compound & case & functional & isotropic hyperfine parameter A_iso of ¹⁴N [MHz] & axial part b of the ¹⁴N hyperfine interaction (A∥ = a_iso + 2b) [MHz] & quadrupolar coupling constant CQ for nitrogen-14 [MHz] & N↑ − N↓ in the atom's Voronoi cell [electrons] \\
\hline
beta-silicon nitride & Y_Si defect, charge +1, spin 1, about Cs symmetry, nucleus: N with 2 Si at 1.68 Å and 1 Y at 2.20 Å, 3.0 Å from the atom with the most spin & PBEsol on HSE06 geometries & 4.22 & 1.18 & 1.44 & 0.046 \\